First-principles data

amorphous InGaZnO4, Ga atom (neighbours O at 1.79, 1.84 and 1.85 Å; nearest metal Zn at 2.97 Å; 2.17 Å from the defect) at an O vacancy holding one H (charge 0; as H on metal; the missing O was bonded to 2 Ga and 2 Zn; nearest metals Zn at 1.7 Å, Zn at 2.0 Å, Ga at 2.2 Å, Ga at 2.4 Å and Zn at 3.4 Å)
functional: HSE06 on r2SCAN geometries
remark: a learned potential made the glass; this form is never the stable one in HSE06
s-like net spin within the atom's PAW radius: 0.036 electrons
p-electron spin moment of the atom within its PAW sphere: 0.075 electrons
d component of the site-projected spin magnetisation (PAW sphere): 0.021 electrons